First-principles data

| crystal | symmetry | method | result |
|---|---|---|---|
| trigonal Rb6Mn3Cl14 | P3 | r2SCAN+U+rVV10 | net spin moment 0.57 μB per atom |
| monoclinic RuIr5B4 | C2/m | DFT (r2SCAN) | R at λ = 450 nm 46 %; R at λ = 550 nm 51 %; R at λ = 633 nm 54 %; R at λ = 650 nm 54 % |
| K4UO5 | P-1 | DFT (r2SCAN) | EFG tensor eigenvalue V_zz for U -18.0 ×10²¹ V/m²; EFG asymmetry parameter η at the U site 0.53 |
| monoclinic KNi2P2 | C2/m | DFT (r2SCAN) | ε″ (interband, 0.5 eV) 6.2; ε″ (interband, 0.75 eV) 7.5; ε″ (interband, 1 eV) 8.1; ε″ (interband, 1.25 eV) 9.2; ε″ (interband, 1.5 eV) 12; ε″ (interband, 2 eV) 16 |